Calculated properties

MoRhCo2 (P3m1)
functional: hybrid DFT (HSE06)
calculated electronic band gap: 0.00 eV